Within HSE06 + Boltzmann transport with a constant mean free path, B3 C1 Nb3 (Cmcm) (r²SCAN geometry, c < a < b setting) (remark: the same calculation in r2SCAN missed its lab check; so anisotropic that a polycrystal's value can lie far from the mean) is found to have an apparent carrier concentration from the magnitude of the mean Hall coefficient at 295 K of 1.37 ×10²² cm⁻³ and a Hall mobility at 295 K divided by the mean free path in nm of 2.72 cm² V⁻¹ s⁻¹.
Within PBEsol + Boltzmann transport with a constant mean free path, B2 Ru5 Ta3 (P4/mbm) (r2SCAN-optimized geometry) (remark: the same calculation in r2SCAN missed its lab check; so anisotropic that a polycrystal's value can lie far from the mean) is found to have an apparent carrier concentration from the magnitude of the mean Hall coefficient at 295 K of 0.190 ×10²² cm⁻³.
Within LAK + Boltzmann transport with a constant mean free path, Ni2NbAl (Fm-3m) (r2SCAN structure) (remark: the same calculation in r2SCAN missed its lab check; the lattice has imaginary phonons at 295 K in one or more functionals) is found to have an apparent carrier concentration from the magnitude of the mean Hall coefficient at 295 K of 2.06 ×10²² cm⁻³ and a Hall mobility at 295 K divided by the mean free path in nm of 2.42 cm² V⁻¹ s⁻¹.
Within HSE06 + Boltzmann transport with a constant mean free path, CaCu5-type LaCu5 (r2SCAN-optimized geometry) (remark: the same calculation in r2SCAN missed its lab check; so anisotropic that a polycrystal's value can lie far from the mean) is found to have an apparent carrier concentration from the magnitude of the mean Hall coefficient at 295 K of 2.22 ×10²² cm⁻³ and a Hall mobility at 295 K divided by the mean free path in nm of 2.78 cm² V⁻¹ s⁻¹.
Within HSE06 + Boltzmann transport with a constant mean free path, Bi2Ir2O7 (Fd-3m) (r2SCAN structure) (remark: the same calculation in r2SCAN missed its lab check) is found to have an apparent carrier concentration from the magnitude of the mean Hall coefficient at 295 K of 1.53 ×10²² cm⁻³ and a Hall mobility at 295 K divided by the mean free path in nm of 1.77 cm² V⁻¹ s⁻¹.
Heusler YPd2Pb (r2SCAN-optimized geometry) was studied in r²SCAN + Boltzmann transport with a constant mean free path (remark: this method missed its lab check; the lattice has imaginary phonons at 295 K in one or more functionals), where its apparent carrier concentration from the magnitude of the mean Hall coefficient at 295 K equals 2.30 ×10²² cm⁻³ and its Hall mobility at 295 K divided by the mean free path in nm equals 2.05 cm² V⁻¹ s⁻¹.
Within r²SCAN+SOC + Boltzmann transport with a constant mean free path, Na5 Sn2 (R-3m) (r2SCAN-optimized geometry) (remark: the same calculation in r2SCAN missed its lab check) is found to have an apparent carrier concentration from the magnitude of the mean Hall coefficient at 295 K of 0.847 ×10²² cm⁻³ and a Hall mobility at 295 K divided by the mean free path in nm of 2.06 cm² V⁻¹ s⁻¹.
Bi1 La2 N1 (P4/nmm) (r2SCAN-optimized geometry) was studied in LAK + Boltzmann transport with a constant mean free path (remark: the same calculation in r2SCAN missed its lab check; without dispersion, so weakly bound layers or chains may lie too far apart; its Fermi surface is small, so slight doping could change this greatly; it has a gap, or nearly one, in some functional, so may be no metal), where its apparent carrier concentration from the magnitude of the mean Hall coefficient at 295 K equals 0.0291 ×10²² cm⁻³ and its Hall mobility at 295 K divided by the mean free path in nm equals 4.05 cm² V⁻¹ s⁻¹.
B1 Ir1 Pd1 (Fdd2) (r²SCAN geometry, c < a < b setting) was studied in HSE06 + Boltzmann transport with a constant mean free path (remark: the same calculation in r2SCAN missed its lab check), where its apparent carrier concentration from the magnitude of the mean Hall coefficient at 295 K equals 3.12 ×10²² cm⁻³ and its Hall mobility at 295 K divided by the mean free path in nm equals 1.10 cm² V⁻¹ s⁻¹.
Within LAK + Boltzmann transport with a constant mean free path, Rh1 Te2 (Pa-3) (r2SCAN-optimized geometry) (remark: the same calculation in r2SCAN missed its lab check) is found to have an apparent carrier concentration from the magnitude of the mean Hall coefficient at 295 K of 3.49 ×10²² cm⁻³ and a Hall mobility at 295 K divided by the mean free path in nm of 1.18 cm² V⁻¹ s⁻¹.
Nb5 Se4 (I4/m) (r2SCAN-optimized geometry) was studied in PBEsol + Boltzmann transport with a constant mean free path (remark: the same calculation in r2SCAN missed its lab check), where its apparent carrier concentration from the magnitude of the mean Hall coefficient at 295 K equals 2.58 ×10²² cm⁻³ and its Hall mobility at 295 K divided by the mean free path in nm equals 1.15 cm² V⁻¹ s⁻¹.
Within HSE06 + Boltzmann transport with a constant mean free path, In2 Li1 Pd1 (Fm-3m) (r2SCAN-optimized geometry) (remark: the same calculation in r2SCAN missed its lab check) is found to have an apparent carrier concentration from the magnitude of the mean Hall coefficient at 295 K of 2.81 ×10²² cm⁻³ and a Hall mobility at 295 K divided by the mean free path in nm of 1.80 cm² V⁻¹ s⁻¹.
Within r²SCAN + Boltzmann transport with a constant mean free path, γ-MoC (P-6m2) (r2SCAN-optimized geometry) (remark: this method missed its lab check) is found to have an apparent carrier concentration from the magnitude of the mean Hall coefficient at 295 K of 1.35 ×10²² cm⁻³ and a Hall mobility at 295 K divided by the mean free path in nm of 2.68 cm² V⁻¹ s⁻¹.
Within LAK + Boltzmann transport with a constant mean free path, Ni3 Pb2 S2 (R-3m) (r2SCAN-optimized geometry) (remark: the same calculation in r2SCAN missed its lab check) is found to have an apparent carrier concentration from the magnitude of the mean Hall coefficient at 295 K of 1.54 ×10²² cm⁻³ and a Hall mobility at 295 K divided by the mean free path in nm of 1.30 cm² V⁻¹ s⁻¹.
Within PBEsol + Boltzmann transport with a constant mean free path, Al7 Ca3 Cu2 (R-3m) (r2SCAN-optimized geometry) (remark: the same calculation in r2SCAN missed its lab check) is found to have an apparent carrier concentration from the magnitude of the mean Hall coefficient at 295 K of 4.59 ×10²² cm⁻³ and a Hall mobility at 295 K divided by the mean free path in nm of 0.886 cm² V⁻¹ s⁻¹.
TiP-type ZrAs (r2SCAN-optimized geometry) was studied in r²SCAN + Boltzmann transport with a constant mean free path (remark: this method missed its lab check), where its apparent carrier concentration from the magnitude of the mean Hall coefficient at 295 K equals 0.641 ×10²² cm⁻³ and its Hall mobility at 295 K divided by the mean free path in nm equals 3.61 cm² V⁻¹ s⁻¹.
C1 Ge1 V3 (Cmcm) (r²SCAN meta-GGA geometry, axes labelled b, c, a from longest to shortest) was studied in r²SCAN + Boltzmann transport with a constant mean free path (remark: this method missed its lab check; so anisotropic that a polycrystal's value can lie far from the mean), where its apparent carrier concentration from the magnitude of the mean Hall coefficient at 295 K equals 2.13 ×10²² cm⁻³ and its Hall mobility at 295 K divided by the mean free path in nm equals 1.94 cm² V⁻¹ s⁻¹.
Al2 Ba3 Ge2 (Immm) (relaxed using the r2SCAN functional, a the shortest axis and c the longest) was studied in r²SCAN+SOC + Boltzmann transport with a constant mean free path (remark: the same calculation in r2SCAN missed its lab check; so anisotropic that a polycrystal's value can lie far from the mean), where its apparent carrier concentration from the magnitude of the mean Hall coefficient at 295 K equals 1.85 ×10²² cm⁻³ and its Hall mobility at 295 K divided by the mean free path in nm equals 0.750 cm² V⁻¹ s⁻¹.
Na1 Sn5 (P-421m) (r2SCAN-optimized geometry) was studied in r²SCAN+SOC + Boltzmann transport with a constant mean free path (remark: the same calculation in r2SCAN missed its lab check; so anisotropic that a polycrystal's value can lie far from the mean), where its apparent carrier concentration from the magnitude of the mean Hall coefficient at 295 K equals 0.359 ×10²² cm⁻³ and its Hall mobility at 295 K divided by the mean free path in nm equals 5.56 cm² V⁻¹ s⁻¹.
Ge1 Lu1 Ni1 (Pnma) (at the r2SCAN equilibrium geometry, lattice constants ordered b < a < c) was studied in HSE06 + Boltzmann transport with a constant mean free path (remark: the same calculation in r2SCAN missed its lab check; so anisotropic that a polycrystal's value can lie far from the mean), where its apparent carrier concentration from the magnitude of the mean Hall coefficient at 295 K equals 2.51 ×10²² cm⁻³ and its Hall mobility at 295 K divided by the mean free path in nm equals 1.58 cm² V⁻¹ s⁻¹.
Mo2 N1 (I41/amd) (r2SCAN-optimized geometry) was studied in HSE06 + Boltzmann transport with a constant mean free path (remark: the same calculation in r2SCAN missed its lab check; the lattice has imaginary phonons at 295 K in one or more functionals), where its apparent carrier concentration from the magnitude of the mean Hall coefficient at 295 K equals 4.57 ×10²² cm⁻³ and its Hall mobility at 295 K divided by the mean free path in nm equals 1.61 cm² V⁻¹ s⁻¹.
Within HSE06 + Boltzmann transport with a constant mean free path, PdBe12 (I4/mmm) (r2SCAN structure) (remark: the same calculation in r2SCAN missed its lab check) is found to have an apparent carrier concentration from the magnitude of the mean Hall coefficient at 295 K of 1.62 ×10²² cm⁻³ and a Hall mobility at 295 K divided by the mean free path in nm of 1.75 cm² V⁻¹ s⁻¹.
gamma-TiH (P42/mmc) (r2SCAN structure) was studied in HSE06 + Boltzmann transport with a constant mean free path (remark: the same calculation in r2SCAN missed its lab check; the lattice has imaginary phonons at 295 K in one or more functionals; so anisotropic that a polycrystal's value can lie far from the mean), where its apparent carrier concentration from the magnitude of the mean Hall coefficient at 295 K equals 2.24 ×10²² cm⁻³ and its Hall mobility at 295 K divided by the mean free path in nm equals 1.48 cm² V⁻¹ s⁻¹.
skutterudite LaOs4Sb12 (r2SCAN-optimized geometry) was studied in r²SCAN+SOC + Boltzmann transport with a constant mean free path (remark: the same calculation in r2SCAN missed its lab check), where its apparent carrier concentration from the magnitude of the mean Hall coefficient at 295 K equals 0.290 ×10²² cm⁻³ and its Hall mobility at 295 K divided by the mean free path in nm equals 4.86 cm² V⁻¹ s⁻¹.